Computed values

Task: estimate the LAK on r2SCAN geometries result for a Zn atom (with a share of the trapped electrons; neighbours O at 1.90, 1.93, 1.97 and 2.24 Å; nearest metal Ga at 3.19 Å; 2.46 Å from the defect) at an O vacancy (charge 0; the missing O was bonded to 2 In and 2 Zn; nearest metals In at 1.8 Å, In at 2.2 Å, Zn at 2.5 Å and Zn at 2.6 Å) in low-density amorphous InGaZnO4 (5.24 g/cm³) (remark: such values missed their lab check; a learned potential made the glass).
Answer: nuclear quadrupole coupling constant C_Q of ⁶⁷Zn 32.0 MHz and quadrupolar asymmetry parameter η_Q 0.39